1. K$_4$AcNp$_3$O$_{12}$ [Im$\bar{3}$m, no. 229]: r2SCAN shifted to the HSE06 gap refractive index in the long-wavelength limit 1.99, ε$_{inf}$ 3.96, real refractive index (589 nm) 2.07, V$_d$ 13, direct absorption onset at α = 1 μm⁻¹ 2.93 eV, calculated absorption onset energy minus bandgap 0.16 eV